Simulation summary

Within r2SCAN, UNa5O5 (space group C2/m) is found to have a ρ of 4.52 g/cm^3, a decomposition energy (negative if stable) of 27 meV/atom and a cohesive energy per atom of 4.59 eV atom⁻¹.
TlPdLa (space group P-62m) was studied in r2SCAN, where its ρ equals 10.11 g/cm^3, its decomposition energy (negative if stable) equals -33 meV/atom, its cohesive energy per atom equals 4.12 eV atom⁻¹ and its N(EF) equals 0.71 per eV per atom.
Sb5Se5S2 (space group C2/m) was studied in r2SCAN+rVV10, where its ρ equals 5.47 g/cm^3, its decomposition energy (negative if stable) equals 87 meV/atom, its cohesive energy per atom equals 3.01 eV atom⁻¹ and its N(EF) equals 0.19 per eV per atom.
Within r2SCAN, VTi2 (space group I4/mmm) is found to have a ρ of 4.91 g/cm^3, a decomposition energy (negative if stable) of 3 meV/atom, a cohesive energy per atom of 4.69 eV atom⁻¹ and a N(EF) of 1.43 per eV per atom.
orthorhombic ScLaO3 was studied in r2SCAN, where its ρ equals 5.79 g/cm^3, its decomposition energy (negative if stable) equals -62 meV/atom and its cohesive energy per atom equals 7.12 eV atom⁻¹. In the lab, it shows a density of 5.786 g/cm³ (perovskite, from unit-cell volume).
YCa (space group R-3m) was studied in optB86b-vdW, where its ρ equals 3.05 g/cm^3, its decomposition energy (negative if stable) equals 50 meV/atom and its N(EF) equals 1.89 per eV per atom.
VY3O6 (space group Ibca) was studied in r2SCAN, where its ρ equals 5.00 g/cm^3, its decomposition energy (negative if stable) equals 100 meV/atom and its cohesive energy per atom equals 6.89 eV atom⁻¹.
Within r2SCAN, Sr5Bi3O12 (space group P-1) is found to have a ρ of 6.75 g/cm^3, a decomposition energy (negative if stable) of 8 meV/atom, a cohesive energy per atom of 4.64 eV atom⁻¹ and a N(EF) of 0.14 per eV per atom.
Within r2SCAN+U, FeBi2NaO6 (space group P21) is found to have a ρ of 7.75 g/cm^3.
CuPtO2 (space group Pmmm) was studied in r2SCAN, where its ρ equals 10.15 g/cm^3, its decomposition energy (negative if stable) equals 62 meV/atom, its cohesive energy per atom equals 4.42 eV atom⁻¹ and its N(EF) equals 0.34 per eV per atom.
Within r2SCAN+rVV10, AgIn2PSe2 (space group I-4m2) is found to have a ρ of 5.42 g/cm^3, a decomposition energy (negative if stable) of 16 meV/atom and a cohesive energy per atom of 3.34 eV atom⁻¹.
Within r2SCAN, SnNiMn (space group F-43m) is found to have a ρ of 7.52 g/cm^3, a decomposition energy (negative if stable) of -5 meV/atom, a cohesive energy per atom of 3.91 eV atom⁻¹ and a N(EF) of 0.60 per eV per atom.
RhNiB (space group C2/m) was studied in r2SCAN, where its ρ equals 9.59 g/cm^3, its decomposition energy (negative if stable) equals 42 meV/atom, its cohesive energy per atom equals 5.70 eV atom⁻¹ and its N(EF) equals 0.58 per eV per atom.
Zr2Te3 (space group C2/m) was studied in r2SCAN, where its ρ equals 6.54 g/cm^3, its decomposition energy (negative if stable) equals 53 meV/atom, its cohesive energy per atom equals 4.66 eV atom⁻¹ and its N(EF) equals 0.55 per eV per atom.
Within r2SCAN+rVV10, AlCdCuS3 (space group C222) is found to have a ρ of 4.09 g/cm^3, a decomposition energy (negative if stable) of 23 meV/atom and a cohesive energy per atom of 3.96 eV atom⁻¹.
Within r2SCAN, LaSnO (space group P4/nmm) is found to have a ρ of 6.46 g/cm^3, a decomposition energy (negative if stable) of -64 meV/atom, a cohesive energy per atom of 5.70 eV atom⁻¹ and a N(EF) of 0.20 per eV per atom.
Sn6Mn6Ho (space group P6/mmm) was studied in r2SCAN, where its ρ equals 7.99 g/cm^3, its decomposition energy (negative if stable) equals 3 meV/atom and its N(EF) equals 0.52 per eV per atom.
Within r2SCAN+rVV10, BeZn3Te4 (space group I-42m) is found to have a ρ of 5.59 g/cm^3, a decomposition energy (negative if stable) of 6 meV/atom and a cohesive energy per atom of 2.88 eV atom⁻¹.
Within r2SCAN, AlAuY2 (space group Amm2) is found to have a ρ of 6.85 g/cm^3, a cohesive energy per atom of 4.51 eV atom⁻¹ and a N(EF) of 0.69 per eV per atom.
Within r2SCAN+rVV10, half-Heusler SnPdTi is found to have a ρ of 7.80 g/cm^3, a decomposition energy (negative if stable) of -83 meV/atom and a cohesive energy per atom of 4.92 eV atom⁻¹.
Mo3Gd2O12 (space group C2/c) was studied in r2SCAN+U+rVV10, where its ρ equals 5.74 g/cm^3 and its decomposition energy (negative if stable) equals -29 meV/atom. Experimentally, Mo3Gd2O12 (phase not stated) has a density of 4.58 g/cm³ (single crystal).
Within PBEsol, Ga3ZnMg3 (space group C2/m) is found to have a ρ of 4.38 g/cm^3, a decomposition energy (negative if stable) of 24 meV/atom and a N(EF) of 0.30 per eV per atom.
Within r2SCAN, NiHoC2 (space group Amm2) is found to have a ρ of 8.67 g/cm^3, a decomposition energy (negative if stable) of -72 meV/atom and a N(EF) of 0.25 per eV per atom.
Within PBEsol, YHf2Ru3 (space group P4/mmm) is found to have a ρ of 11.99 g/cm^3, a decomposition energy (negative if stable) of 0 meV/atom and a N(EF) of 0.31 per eV per atom.
Tl3GeTe3 (space group P-1) was studied in r2SCAN+rVV10, where its ρ equals 7.51 g/cm^3, its decomposition energy (negative if stable) equals -14 meV/atom and its cohesive energy per atom equals 2.95 eV atom⁻¹. When it is measured, the density is 7.61 g/cm³ (experimental density, not X-ray).
GaMg4Na (space group Pmma) was studied in r2SCAN, where its ρ equals 2.16 g/cm^3, its decomposition energy (negative if stable) equals 52 meV/atom, its cohesive energy per atom equals 1.82 eV atom⁻¹ and its N(EF) equals 0.30 per eV per atom.
rutile SnO2 was studied in r2SCAN+rVV10, where its ρ equals 6.95 g/cm^3, its decomposition energy (negative if stable) equals -548 meV/atom and its cohesive energy per atom equals 5.01 eV atom⁻¹. When SnO2 (P42/mnm) is measured, the density is 6.95 g/cm³ (cassiterite, single crystal) and the cohesive energy is 4.76 eV per atom (heats of formation).
InPbIO6 (space group P312) was studied in r2SCAN, where its ρ equals 6.72 g/cm^3, its decomposition energy (negative if stable) equals -22 meV/atom and its cohesive energy per atom equals 3.61 eV atom⁻¹.
Within r2SCAN, OsAs4 (space group C2221) is found to have a ρ of 8.54 g/cm^3, a decomposition energy (negative if stable) of 46 meV/atom and a cohesive energy per atom of 4.04 eV atom⁻¹.
IrLaPO (space group P4/nmm) was studied in r2SCAN, where its ρ equals 8.99 g/cm^3, its decomposition energy (negative if stable) equals -56 meV/atom and its N(EF) equals 0.26 per eV per atom.
Within r2SCAN, Cu2GaSn (space group Fm-3m) is found to have a ρ of 8.11 g/cm^3, a decomposition energy (negative if stable) of 331 meV/atom, a cohesive energy per atom of 3.23 eV atom⁻¹ and a N(EF) of 0.43 per eV per atom.
Within r2SCAN+U, V2ScO6 (space group Cm) is found to have a ρ of 4.15 g/cm^3 and a decomposition energy (negative if stable) of 83 meV/atom.